Calculated properties

| formula | symmetry | functional | result | experiment |
|---|---|---|---|---|
| TlCaCo2Br8 | No. 2 | HSE06 hybrid DFT | calculated Eg^dir 0.69 eV; calculated Eg (with SOC) 0.70 eV | - |
| AuSeO3 | P-1 | HSE06 hybrid DFT | calculated Eg^dir 1.69 eV; calculated Eg (with SOC) 1.30 eV; calculated minimum vertical band gap in the presence of SOC 1.64 eV | - |
| BiCuPdTe3 | No. 19 | HSE06 hybrid DFT | calculated Eg^dir 0.90 eV; calculated Eg (with SOC) 0.38 eV; calculated minimum vertical band gap in the presence of SOC 0.57 eV | - |
| Co3P6O20 | No. 20 | HSE06 hybrid DFT | calculated Eg^dir 1.56 eV | - |
| Rb2NaIrCl6 | No. 164 | HSE06 hybrid DFT | calculated Eg^dir 3.58 eV; calculated Eg (with SOC) 3.39 eV; calculated minimum vertical band gap in the presence of SOC 3.39 eV | - |
| CsReBr6 | No. 15 | HSE06 hybrid DFT | calculated Eg^dir 0.54 eV | - |
| La6MgSn2S14 | No. 143 | HSE06 hybrid DFT | calculated Eg^dir 3.28 eV; calculated Eg (with SOC) 3.01 eV; calculated minimum vertical band gap in the presence of SOC 3.26 eV | - |
| Li2Cr3(P2O7)2 | No. 2 | HSE06 hybrid DFT | calculated Eg^dir 4.65 eV | - |
| CrSnSe3 | R-3 | HSE06 hybrid DFT | calculated Eg^dir 1.42 eV; calculated Eg (with SOC) 0.90 eV | - |
| Rb2NiAuBr6 | No. 139 | HSE06 hybrid DFT | calculated Eg^dir 1.03 eV | - |
| Ba3SrTa2O9 | No. 164 | GW (G₀W₀@r2SCAN) | calculated Eg^dir 5.63 eV; quasiparticle renormalization factor Z at the VBM 0.76; Z_CBM 0.82; calculated Eg (with SOC) 5.46 eV; calculated minimum vertical band gap in the presence of SOC 5.54 eV | - |
| CsK2Au3As2 | No. 166 | HSE06 hybrid DFT | calculated Eg^dir 1.47 eV; calculated Eg (with SOC) 1.20 eV; calculated minimum vertical band gap in the presence of SOC 1.20 eV | - |
| TiC5H5Cl3 | No. 11 | HSE06 hybrid DFT | calculated Eg^dir 3.77 eV; calculated Eg (with SOC) 3.77 eV | - |
| MgMn2F6 | R-3 | HSE06 hybrid DFT | calculated Eg^dir 5.10 eV | - |
| GdCl2F | No. 15 | HSE06 hybrid DFT | calculated Eg^dir 6.28 eV | - |
| AgInGeS4 | No. 82 | HSE06 hybrid DFT | calculated Eg^dir 2.62 eV; calculated Eg (with SOC) 2.59 eV | - |
| Ba2BiPdO6 | No. 12 | HSE06 hybrid DFT | calculated Eg^dir 1.67 eV | - |
| FrCl4F | No. 12 | HSE06 hybrid DFT | calculated Eg^dir 3.86 eV; calculated Eg (with SOC) 3.82 eV; calculated minimum vertical band gap in the presence of SOC 3.83 eV | - |
| Tl2BaUCl8 | No. 47 | HSE06 hybrid DFT | calculated Eg^dir 2.57 eV | - |
| GaNb4Te4Se4 | No. 216 | HSE06 hybrid DFT | calculated Eg^dir 0.85 eV | - |
| LiI·H2O | No. 51 | HSE06 hybrid DFT | calculated Eg^dir 5.00 eV; calculated Eg (with SOC) 4.66 eV; calculated minimum vertical band gap in the presence of SOC 4.74 eV | - |
| TlAuThTe3 | No. 63 | HSE06 hybrid DFT | calculated Eg^dir 1.54 eV; calculated Eg (with SOC) 1.37 eV; calculated minimum vertical band gap in the presence of SOC 1.44 eV | - |
| TlCeSe2 | No. 166 | HSE06 hybrid DFT | calculated Eg^dir 2.11 eV | - |
| Bi2Cu2O2TeS | No. 99 | HSE06 hybrid DFT | calculated Eg^dir 0.90 eV; calculated Eg (with SOC) 0.28 eV; calculated minimum vertical band gap in the presence of SOC 0.41 eV | - |
| SrGaO(BO3) | No. 55 | HSE06 hybrid DFT | calculated Eg^dir 5.60 eV; calculated Eg (with SOC) 5.60 eV | - |
| Cu3VO6 | No. 36 | HSE06 hybrid DFT | calculated Eg^dir 2.45 eV | - |
| CoPaUS4 | No. 2 | HSE06 hybrid DFT | calculated Eg^dir 0.40 eV | - |
| ZnNiTcO4 | P1 | r2SCAN+U | calculated Eg^dir 1.57 eV | - |
| Fe8O9 | No. 2 | HSE06 hybrid DFT | calculated Eg^dir 1.83 eV | - |
| Mg3ZnO4 | Pm-3m | HSE06 hybrid DFT | calculated Eg^dir 5.29 eV; calculated Eg (with SOC) 4.21 eV | - |
| WO3 | P-421m | GW (G₀W₀@r2SCAN) | calculated Eg^dir 2.75 eV; quasiparticle renormalization factor Z at the VBM 0.73; Z_CBM 0.79; calculated Eg (with SOC) 2.68 eV; calculated minimum vertical band gap in the presence of SOC 2.68 eV | WO3 (P21/c): smallest direct gap = 3.5 eV (direct optical gap, photoelectrochemical); WO3 (phase not stated): band gap = 2.8 eV (orthorhombic) |
| LaIn(PO4)2 | No. 147 | HSE06 hybrid DFT | calculated Eg^dir 6.57 eV; calculated Eg (with SOC) 6.21 eV | - |